formula	case	theory	remark	result
gas-phase dissociative ionization e⁻ + TiCl4(NCMe) → TiCl3(NCMe)⁺ + Cl + 2 e⁻	NCMe: acetonitrile	r2SCAN-D4//ωB97X-D3(BJ)	not checked against measurements	thermodynamic threshold (T = 0 K) 10.20 eV
gas-phase ion-pair formation e⁻ + PhCHO → Ph⁻ + HCO⁺ + e⁻	parent molecule: benzaldehyde	PBE0-D3(BJ)//ωB97X-D3(BJ)	not checked against measurements	thermodynamic threshold (T = 0 K) 11.66 eV
gaseous RuO2F2	name: difluorodioxoruthenium	ωB97M-V//ωB97X-D3(BJ)	-	spin multiplicity of the ground state 1
an adlayer of atomic H on Al-terminated Al3Ta(110)	1.4 nm² cell	rev-vdW-DF2	not checked against measurements; the surface itself rearranges	integral formation energy per adsorbate at 15.1 nm⁻², referred to gaseous H2 -0.12 eV; integral formation energy per adsorbate at 17.2 nm⁻², referred to gaseous H2 -0.10 eV; integral formation energy per adsorbate at 23.7 nm⁻², referred to gaseous H2 -0.01 eV
Hf0.5Zr0.5O2 (polar orthorhombic Pca2₁) doped with Gd on 6.25% of the cation sublattice and charge-balanced by vacancies on 1.56% of O sites	(111) film at -2% biaxial strain, one quasi-random Hf15Zr15Gd2O63 cell, uniform polarization reversal through the tetragonal structure	DFT (PBEsol)	the same calculation in r2SCAN+rVV10 missed its lab check; real films switch at far lower fields	intrinsic coercive field for forward switching, from the steepest slope of the energy path 8.3 MV/cm; intrinsic coercive field from max. dE/dP along the path, backward switching 6.5 MV/cm
amorphous In-Ga-Zn oxide (In:Ga:Zn = 1:3:2)	O atom (of a hydroxyl; neighbours Zn at 1.99 Å (which has 5 O), Zn at 2.01 Å (4 O); H at 0.969 Å; 0.97 Å from the defect) at interstitial H (charge -1; as a hydroxyl; nearest metals Zn at 2.4 Å, Zn at 2.5 Å, Zn at 2.8 Å, In at 2.9 Å and Ga at 2.9 Å)	DFT (r2SCAN)	such values missed their lab check; a learned potential made the glass; metals trap two of the electrons, and in HSE06 such forms are almost never as stable as charge +1	¹⁷O QCC (C_Q) -6.49 MHz; quadrupolar asymmetry 0.30
amorphous In-Ga-Zn oxide (In:Ga:Zn = 5:1:3)	In atom (bonded to 6 O; 2.16 Å from the defect) at an O vacancy (charge +2; the missing O was bonded to 4 In; nearest metals In at 2.2 Å, In at 2.4 Å, In at 2.4 Å, In at 2.4 Å and Zn at 3.6 Å)	LAK on r2SCAN geometries	such values missed their lab check, which had only other elements; a learned potential made the glass	¹¹⁵In NMR quadrupolar coupling parameter C_Q 179 MHz
gas-phase dissociative ionization e⁻ + WCl5(SMe) → WCl4(SMe)⁺ + Cl + 2 e⁻	-	ωB97M-V//ωB97X-D3(BJ)	not checked against measurements	thermodynamic threshold (T = 0 K) 10.05 eV